Within r2SCAN meta-GGA, MnHg2As2O9 [I4cm, tetragonal] is found to have a magnetic moment per atom of 0.21 μB per atom.
Within DFT (PBE), HfZn4GeSi2N8 [P1, triclinic] is found to have a density ρ of 6.074 g/cm3, a ⟨dNN⟩ of 1.867 Å, a unit-cell edge length a of 5.213 Å, a unit-cell parameter b of 5.503 Å, a c-axis lattice parameter of 6.489 Å and a Hf-site bond length averaged over the 4 nearest neighbours of 2.039 Å.